When a (021)-oriented surface of Al$_{3}$BO$_{6}$ in Pnma, #62 is calculated with DFT (r2SCAN), the surface energy γ is 2.03 J m-2.
When Ni$_{2}$IrPt$_{2}$ in I4mm, #107 is calculated with DFT (r2SCAN), the shear elastic modulus is 113 GPa and the tensile modulus is 296 GPa.
We ran DFT (r2SCAN) on a (100)-oriented surface of Y$_{2}$ThSiON$_{4}$ in I4/mcm, #140 and found that its surface energy γ is 1.89 J m-2.
We ran DFT (r2SCAN) on the neutral point defect $\mathrm{V_{O}}$ in Sr$_{8}$NiFe$_{6}$RhO$_{24}$ in P4/mmm, #123 (in the oxygen-rich limit) and found that its defect formation energy is 0.91 eV.
When RaPdSi in P2$_{1}$3, #198 is calculated with DFT (PBEsol), the atomic volume is 25.3 A^3/atom.
We ran r2SCAN0 on CaTeF$_{6}$ in R3m, #160 and found that its magnetic moment is 0.00 μB per atom.
When MgZr$_{8}$Al$_{2}$Pb$_{3}$SnN$_{4}$ in Pmn2$_{1}$, #31 is calculated with DFT (r2SCAN), the atomic volume is 18.9 A^3/atom.
We ran hybrid DFT (HSE06) on Ca$_{3}$SiO$_{5}$ in P4/ncc, #130 and found that its calculated E$_{g}$^dir is 5.71 eV.
We ran DFT (r2SCAN) on Ru$_{2}$NbO$_{6}$ in Cmmm, #65 and found that its enthalpy of formation is -1.77 eV/atom.
When W35C36 in Cm is calculated with DFT (r2SCAN), the bulk modulus K is 383 GPa.
We ran DFT (PBEsol) on Ni3Be2 in R-3m and found that its atomic volume is 9.1 A^3/atom.
We ran DFT (r2SCAN) on Ba$_{3}$NiZn$_{2}$ in Cmcm, #63 and found that its enthalpy of formation is -0.09 eV/atom.
When CsCa$_{2}$La$_{2}$BiFe$_{2}$TiO$_{12}$ in P$\bar{1}$, #2 is calculated with DFT (r2SCAN) (remark: the magnetic order is undecided), the magnetic moment is 0.24 μB per atom.
We ran r2SCAN+rVV10 on ScSnF5·H2O in Cm and found that its crystallographic density D$_{x}$ is 3.34 g/cm^3, its ΔE vs. competing phases is 33 meV per atom and its cohesive energy (E$_{coh}$) is 4.69 eV/atom.
When Pb$_{2}$YSbO$_{6}$ in C2, #5 is calculated with DFT (r2SCAN), the donor level depth E$_{C}$ − E$_{D}$ (hydrogenic model) is 2.1 meV, the effective donor Bohr radius a$_{D}$ is 53.0 Å and the effective static dielectric constant seen by a point charge is 66.9.
When Zn$_{2}$PbSi$_{6}$As$_{8}$ in P4$_{3}$32, #212 is calculated with DFT (r2SCAN), the magnetic moment is 0.00 μB per atom.
We ran hybrid DFT (HSE06) on AcN in Fm$\bar{3}$m, #225 and found that its calculated band gap E$_{g}$ is 0.51 eV.
We ran RPBE on the (0001) surface of Y3Cu2Ga in P-3m1 and found that its E$_{ad}$ of H using RPBE is -0.32 eV, its ΔE$_{ads}$(CH$_{3}$) at the RPBE level is 0.46 eV and its ΔE_H* − ΔE_CH$_{3}$* from RPBE is -0.78 eV.
When ordered Hf$_{0.5}$Zr$_{1.5}$C in P$\bar{3}$m1, #164 is calculated with DFT (r2SCAN), the elongation of the equilibrium morphology is 1, the flatness of the minimum-surface-energy crystal shape is 1.37, the largest {hkl} Wulff area fraction is 54 %, the area-averaged γ of the equilibrium crystal shape (ECS) is 1.76 J m-2, the E$_{form}$ (5 nm NP) is -0.443 eV/atom and the sphericity of the equilibrium crystal shape is 0.88.
When ZrTiN2 in R-3m is calculated with DFT (PBEsol), the atomic volume is 10.6 A^3/atom.
When Ta$_{11}$O$_{2}$ in P1, #1 is calculated with DFT (r2SCAN), the shear elastic modulus is 79 GPa and the tensile modulus is 213 GPa.
When NaSrAlH$_{2}$F$_{4}$ in P3, #143 is calculated with r2SCAN+rVV10, the enthalpy of formation is -2.70 eV/atom.
When Li$_{2}$GeI$_{4}$ in R$\bar{3}$m, #166 is calculated with r2SCAN+rVV10, the bulk modulus K is 14 GPa.
We ran an independent-particle absorption spectrum with spin-orbit coupling (r2SCAN, with G0W0's shift) on CaBi$_{2}$MgCdI$_{2}$Br$_{10}$ in C2, #5 (gap: G0W0, wavelength: 589, thickness: 500) and found that its calculated optical absorption edge minus bandgap (with SOC) is 0.14 eV, its refractive index n at 589 nm (with SOC) is 2.17 and its double refraction at a wavelength of 589 nm with spin-orbit effects included is 0.155.